Computed values

When tetragonal Hf₂Cu₂GeSiAs₂ [#115] is calculated with r2SCAN, the second-order elastic constant C33 is 185.3 GPa, the second-order elastic constant C44 is 74.23 GPa, the ν_VRH is 0.255, the polycrystalline P-wave velocity is 4.991 km s⁻¹, the speed of sound (shear waves, polycrystal) is 2.862 km s⁻¹ and the Debye temperature Θ_D from the average sound velocity is 374.9 K.

When tetragonal La₂Ir₃PdSi₄ [#115] is calculated with PBEsol, the second-order elastic constant C33 is 248.5 GPa, the second-order elastic constant C44 is 75.24 GPa, the ν_VRH is 0.364, the polycrystalline P-wave velocity is 4.791 km s⁻¹, the speed of sound (shear waves, polycrystal) is 2.213 km s⁻¹ and the Debye temperature Θ_D from the average sound velocity is 286.0 K.

When tetragonal V₂CrIr₉ [#123] is calculated with PBEsol, the second-order elastic constant C33 is 594.3 GPa, the second-order elastic constant C44 is 289.7 GPa, the ν_VRH is 0.221, the polycrystalline P-wave velocity is 5.921 km s⁻¹, the speed of sound (shear waves, polycrystal) is 3.543 km s⁻¹ and the Debye temperature Θ_D from the average sound velocity is 489.1 K.

When Rh2Al2Si [P-3m1] (on the lattice of Co2Al2Si) is calculated with r2SCAN, the second-order elastic constant C33 is 534.6 GPa, the second-order elastic constant C44 is 128.4 GPa, the ν_VRH is 0.352, the polycrystalline P-wave velocity is 8.063 km s⁻¹, the speed of sound (shear waves, polycrystal) is 3.853 km s⁻¹ and the Debye temperature Θ_D from the average sound velocity is 553.4 K.

When tetragonal TiNbN [#129] (lattice fixed to that of ZrNbN) is calculated with r2SCAN, the second-order elastic constant C33 is 283.8 GPa, the second-order elastic constant C44 is 69.23 GPa, the ν_VRH is 0.280, the polycrystalline P-wave velocity is 5.878 km s⁻¹, the speed of sound (shear waves, polycrystal) is 3.247 km s⁻¹ and the Debye temperature Θ_D from the average sound velocity is 442.1 K.

We ran PBEsol on tetragonal Pd₈Cu [#139] and found that its second-order elastic constant C33 is 246.1 GPa, its second-order elastic constant C44 is 89.16 GPa, its ν_VRH is 0.360, its polycrystalline P-wave velocity is 4.885 km s⁻¹, its speed of sound (shear waves, polycrystal) is 2.281 km s⁻¹ and its Debye temperature Θ_D from the average sound velocity is 315.5 K.

When tetragonal Ta₃Al [#123] is calculated with N12, the second-order elastic constant C33 is 328.1 GPa, the second-order elastic constant C44 is 56.93 GPa, the ν_VRH is 0.342, the polycrystalline P-wave velocity is 4.513 km s⁻¹, the speed of sound (shear waves, polycrystal) is 2.212 km s⁻¹ and the Debye temperature Θ_D from the average sound velocity is 287.6 K.

When trigonal Pt₂ZnAl₂ [#164] (under 8 GPa pressure) is calculated with PBEsol, the second-order elastic constant C33 is 312.1 GPa, the second-order elastic constant C44 is 73.28 GPa, the ν_VRH is 0.354, the polycrystalline P-wave velocity is 5.032 km s⁻¹, the speed of sound (shear waves, polycrystal) is 2.395 km s⁻¹ and the Debye temperature Θ_D from the average sound velocity is 324.2 K.

We ran r2SCAN on tetragonal RuIr₆Ni [#123] and found that its second-order elastic constant C33 is 570.5 GPa, its second-order elastic constant C44 is 239.4 GPa, its ν_VRH is 0.249, its polycrystalline P-wave velocity is 5.650 km s⁻¹, its speed of sound (shear waves, polycrystal) is 3.268 km s⁻¹ and its Debye temperature Θ_D from the average sound velocity is 451.0 K.

When rhombohedral Sc₄Ag₂PdAl [#166] is calculated with r2SCAN, the second-order elastic constant C33 is 170.4 GPa, the second-order elastic constant C44 is 34.76 GPa, the ν_VRH is 0.330, the polycrystalline P-wave velocity is 4.993 km s⁻¹, the speed of sound (shear waves, polycrystal) is 2.515 km s⁻¹ and the Debye temperature Θ_D from the average sound velocity is 312.9 K.

We ran r2SCAN on tetragonal NbAgSi₂ [#129] and found that its second-order elastic constant C33 is 221.2 GPa, its second-order elastic constant C44 is 82.22 GPa, its ν_VRH is 0.273, its polycrystalline P-wave velocity is 6.189 km s⁻¹, its speed of sound (shear waves, polycrystal) is 3.457 km s⁻¹ and its Debye temperature Θ_D from the average sound velocity is 458.8 K.

When tetragonal TaTi₆ [#139] is calculated with PBEsol, the second-order elastic constant C33 is 153.2 GPa, the second-order elastic constant C44 is 36.67 GPa, the ν_VRH is 0.400, the polycrystalline P-wave velocity is 4.828 km s⁻¹, the speed of sound (shear waves, polycrystal) is 1.974 km s⁻¹ and the Debye temperature Θ_D from the average sound velocity is 260.4 K.

We ran r2SCAN+D3(BJ) on trigonal ordered WS₁.₇₅Te₀.₂₅ [#156] and found that its second-order elastic constant C33 is 54.80 GPa, its second-order elastic constant C44 is 17.30 GPa and its ν_VRH is 0.207.

When tetragonal Y₂RePt₃Si₄ [#115] is calculated with PBEsol, the second-order elastic constant C33 is 255.5 GPa, the second-order elastic constant C44 is 64.85 GPa, the ν_VRH is 0.327, the polycrystalline P-wave velocity is 5.070 km s⁻¹, the speed of sound (shear waves, polycrystal) is 2.572 km s⁻¹ and the Debye temperature Θ_D from the average sound velocity is 334.8 K.

We ran HSE06 on Ba2CoAgN [P4/mmm] and found that its second-order elastic constant C33 is 231.4 GPa, its second-order elastic constant C44 is 19.79 GPa, its ν_VRH is 0.284, its polycrystalline P-wave velocity is 3.928 km s⁻¹, its speed of sound (shear waves, polycrystal) is 2.159 km s⁻¹ and its Debye temperature Θ_D from the average sound velocity is 249.5 K.

When rhombohedral La₃Te₄ [#166] is calculated with r2SCAN+rVV10, the second-order elastic constant C33 is 36.64 GPa, the second-order elastic constant C44 is 9.31 GPa and the ν_VRH is 0.305.